{"formula": "hexagonal ZrB2", "sg": "P6/mmm, No. 191", "case": "Cd_i migration", "xc": "DFT-r2SCAN", "remark": "not checked against measurements", "relative energy of the true interstitial configuration, referenced to the most stable configuration with the atom on a host site [eV]": 4.73}
{"formula": "cubic RuSi", "sg": "Pm-3m, No. 221", "case": "Mo_i migration", "xc": "RPBE on r²SCAN geometries", "remark": "not checked against measurements", "relative energy of the true interstitial configuration, referenced to the most stable configuration with the atom on a host site [eV]": 0.71}
{"formula": "TaN", "sg": "P-62m", "case": "Si migration by the interstitial mechanism", "xc": "optB86b-vdW on r²SCAN geometries", "remark": "not checked against measurements", "relative energy of the true interstitial configuration, referenced to the most stable configuration with the atom on a host site [eV]": 2.26}